At the RPBE//rev-vdW-DF2 level, the reaction HCOOH* → HCO* + OH* on Rh(111) precovered with 6.0 CO per nm² (1.01 nm² cell) (remark: the barrier may be too high, as the path starts above the reactants' lowest state; the clean surface's value is doubtful) shows a change in apparent activation energy relative to the clean surface, both measured from the gas phase of 0.16 eV.
According to r2SCAN+rVV10//rev-vdW-DF2, the reaction Ru(C2H5)Cp(CO)2* → RuCp(CO)2* + C2H5* on Ru(0001) precovered with 10.1 O per nm² (1.59 nm² cell) (remark: the same calculation in rev-vdW-DF2 missed its lab check on clean surfaces' barriers; it binds differently on the clean surface) has a change in apparent activation energy relative to the clean surface, both measured from the gas phase of 2.32 eV.
At the RPBE//rev-vdW-DF2 level, the elementary step HCl_ad → Cl_ad + H_ad on the Ir(111) surface in the presence of 5.8 coadsorbed CO per nm² (1.03 nm² cell) (remark: it binds differently on the clean surface) shows a change in apparent activation energy relative to the clean surface, both measured from the gas phase of 0.17 eV.
At the r2SCAN+rVV10//rev-vdW-DF2 level, the surface reaction SiF4_ads → SiF3_ads + F_ads on Mo(110) with 14.3 × 10¹⁴ cm⁻² of preadsorbed Si (1.12 nm² cell) (remark: the same calculation in rev-vdW-DF2 missed its lab check on clean surfaces' barriers; the clean surface's value is doubtful; it binds differently on the clean surface) shows a change in apparent activation energy relative to the clean surface, both measured from the gas phase of 0.97 eV.
According to r2SCAN+rVV10//rev-vdW-DF2, the reaction Cu(acac)2* → Cu(CH3C(O)CHC(CH2)O)(acac)* + H* on Al-terminated θ-CuAl2(001) precovered with 2.7 CH3CH(CH2)CH3 per nm² (1.83 nm² cell, acac: acetylacetonate) (remark: the same calculation in rev-vdW-DF2 missed its lab check on clean surfaces' barriers; the surface itself rearranges; the search may have missed a lower arrangement of the layer; the clean surface was searched harder than the layer) has a change in apparent activation energy relative to the clean surface, both measured from the gas phase of 0.13 eV.
According to optB88-vdW//rev-vdW-DF2, the reaction H2* → 2 H* on Si-terminated tetragonal MoSi2(112) precovered with 14.5 O per nm² (1.24 nm² cell) (remark: the same calculation in rev-vdW-DF2 missed its lab check on clean surfaces' barriers; the layer has a lower arrangement that the search missed; the surface itself rearranges; may include a further rebuilding of the surface; it binds differently on the clean surface) has a change in apparent activation energy relative to the clean surface, both measured from the gas phase of 0.24 eV.
At the r2SCAN+rVV10//rev-vdW-DF2 level, MoCl5* → MoCl4* + Cl* on I-precovered, Si-terminated Mo3Si(110) (5.2 I/nm²) (1.35 nm² cell) (remark: the same calculation in rev-vdW-DF2 missed its lab check on clean surfaces' barriers; it binds differently on the clean surface) shows a change in apparent activation energy relative to the clean surface, both measured from the gas phase of 1.94 eV.